Formula	Method	Remark	log10 of the desorption rate constant in s⁻¹ at 200 °C	log10 of the desorption rate constant in s⁻¹ at 300 °C	log10 of the desorption rate constant in s⁻¹ at 400 °C
SiF2I2 on Si-terminated hexagonal MoSi2(10-11)	detailed balance with unit sticking on r2SCAN+rVV10//rev-vdW-DF2	the same calculation in rev-vdW-DF2 missed its lab check on binding energies	11.7	12.5	13.1
AlBr on Mo(321)	detailed balance with unit sticking on RPBE//rev-vdW-DF2	the same calculation in rev-vdW-DF2 missed its lab check on binding energies; some starts fell apart, so it may be short-lived	-16.7	-11.0	-7.0
CH3CH(CH3)CHC(CH3)CH3 adsorbed on Ru(10-15)	detailed balance with unit sticking on rev-vdW-DF2	this method missed its lab check on binding energies	-2.2	1.5	4.0
CH2C(OH)CHCO on Rh(111)	detailed balance with unit sticking on rev-vdW-DF2	this method missed its lab check on binding energies	-12.6	-6.9	-3.0
Si2H6 adsorbed on Ni-terminated δ-Ni2Si(100) (axes b < a < c)	detailed balance with unit sticking on r2SCAN+rVV10//rev-vdW-DF2	the same calculation in rev-vdW-DF2 missed its lab check on binding energies	-19.0	-12.5	-8.0
IrF6 on Ir(111)	detailed balance with unit sticking on rev-vdW-DF2	this method missed its lab check on binding energies	-8.3	-4.1	-1.2